Calculated properties

harmonic transition-state theory on rev-vdW-DF2 gives the surface step SiH₃CH₃(ads) → CH₃(ads) + SiH₃(ads) on Co/Si-terminated CoSi(100) with a preadsorbed iPr-amd coverage of 1.3 nm⁻² (1.56 nm² cell, iPr-amd: N,N'-diisopropylacetamidinate) (remark: this method missed its lab check on clean surfaces' barriers; it may split as it lands; the barrier may be too high, as the path starts above the reactants' lowest state) a decadic logarithm of the forward rate coefficient in s⁻¹ at 200 °C of 1.9, a decadic logarithm of the forward rate coefficient in s⁻¹ at 300 °C of 3.7 and a decadic logarithm of the forward rate coefficient in s⁻¹ at 400 °C of 4.9.